Calculated properties

[rev-vdW-DF2//r2SCAN+rVV10] solid SnF4 (I4/mmm), etch reaction SnF4(s) + 3 HCOOH(g) → SnF(HCOO)3(g) + 3 HF(g) (remark: only r2SCAN+rVV10 has a lab check's verdict): ΔE_rxn per atom removed (overall reaction) = 1.01 eV
[r2SCAN meta-GGA] cubic diindium trioxide, C_O, net spin 0 μB at charge +6 and 1 μB at charge +5 (remark: it has rearranged away from the named sites; one charge is never the lowest (negative U); an unsure charge correction; this method missed its lab check): (+6/+5) defect level above the top of the valence band = 0.62 eV, (+6/+5) defect level below the bottom of the conduction band = 1.05 eV
[ωB97X-D3(BJ)] homogeneous gas-phase protolytic reaction between HfCl3I and HI producing HfCl2I2 and HCl: ΔrS(298 K, 1 bar) = -2.0 J/(mol K), ΣZPE(products) − ΣZPE(reactants) = 2.2 kJ mol⁻¹
[r2SCAN meta-GGA] amorphous In-Ga-Zn oxide (In:Ga:Zn = 2:3:1), O atom (bonded to 1 In and 2 Ga; 2.98 Å from the defect) at an O vacancy (charge 0; the missing O was bonded to 2 In and 2 Ga; nearest metals In at 1.9 Å, Ga at 1.9 Å, Ga at 2.4 Å, In at 2.4 Å and In at 3.6 Å) (remark: not checked against measurements; a learned potential made the glass; with the core hole its sign may differ): initial-state contribution to the O 1s binding energy shift from the average over O atoms in the defect-free film = 0.04 eV, O 1s binding energy shift in the initial-state approximation, relative to the same atom without the defect = -0.15 eV
[DLPNO-CCSD(T)/CBS//B3LYP-D4 plus ωB97M-V/SMD solvation] aqueous cleavage of the Al-O bond of Al(OH)2(H2O)-OSi(OH)3 (a cluster model of a silicate of Al) by acid hydrolysis with H3O⁺, 3 further explicit waters, etchant at 1 mol/L, hydrolysis (remark: this method missed its lab check; includes the metal's uptake of water; the metal may hold too few waters; forms with a further bridge, which can be much lower, were left out): free energy of the pre-reaction complex with respect to the isolated reactants at 25 °C = -21.7 kJ mol⁻¹, ΔG of the product complex vs. separated reactants (25 °C) = 4.9 kJ mol⁻¹
[r2SCAN with semicore states] amorphous gallium zinc oxide with an atomic Ga:Zn ratio of 1:2, Zn atom (bonded to 4 O at 1.91 to 2.06 Å), defect-free, quenched sample 6 (remark: such values missed their lab check; a learned potential made the glass): C_Q (e²qQ/h) of ⁶⁷Zn = 22.4 MHz
[r2SCAN with semicore states] amorphous gallium zinc oxide with an atomic Ga:Zn ratio of 1:1, O atom (bonded to 3 Ga at 1.87 to 1.94 Å), defect-free, quenched sample 4 (remark: such values missed their lab check; a learned potential made the glass): C_Q(¹⁷O) = 5.29 MHz
[r2SCAN+rVV10] 5-layer stack of H-MoTe2 in AbA BcB CaC BcB AbA stacking, sites lettered from the bottom, anions in capitals: cell parameter a (kept at the isolated-layer value) = 3.536 Å
[HSE06 hybrid DFT] diamond cubic elemental silicon (Fd-3m, #227), O_i-Au_Si associate, in its lowest form at each charge: lowest eigenvalue of the elastic dipole tensor in charge state +1, with the Fermi level at the VBM (positive for lattice expansion) = -0.6 eV, intermediate principal value of the elastic dipole tensor (positive = expansive) for charge state +1, Fermi level at the VBM = 2.9 eV, P_max(q = +1, EF = E_VBM), largest eigenvalue of the elastic dipole tensor (positive = expansion) = 22.5 eV
[RPBE] substitutional W at the Σ5(310)[001] symmetric tilt grain boundary in fcc Cu, one W atom per 0.20 nm² of boundary, pulled along its normal at 0 K with the lateral lattice held, 40-site bicrystal 3.6 Å across at its narrowest with boundaries 12 Å apart, strain counted from the clean bicrystal's length, tension positive: normal stress at 18% strain = 16.3 GPa, normal stress at 18.75% strain = 16.6 GPa
[r2SCAN meta-GGA] zinc-blende gallium monoarsenide, Si_As-N_As associate, charge -1, Cs symmetry, local vibrational mode: the 3rd highest of 6: harmonic frequency ω = 426 cm^-1, ω_harm (64-site cell, 1 k-point) = 429 cm^-1, harmonic LVM frequency (defect nitrogen as ¹⁵N instead of ¹⁴N) = 413 cm^-1
[optB86b-vdW on r2SCAN geometries] niobium diboride (NbB2) (P6/mmm, #191), Al_B (remark: not checked against measurements): heat of solution of aluminum (references: bulk Al and bulk B) = 3.65 eV